| Compound | Case | Theory | Remark | Shift of the vacuum level by the adsorbate (relative to the adsorbate-free surface) [eV] |
|---|---|---|---|---|
| hydroxylated monoclinic HfO2(001) surface (7.6 bridging OH/nm²) | adsorbed product of the step O-HfCl3* + H2O → O-HfCl2(OH)* + HCl (earlier: HfCl4 binds at O-H and loses Cl as HCl), surface concentration Γ = 0.95 nm⁻² | r²SCAN on r²SCAN+rVV10 geometries | the product may have lower forms | 0.64 |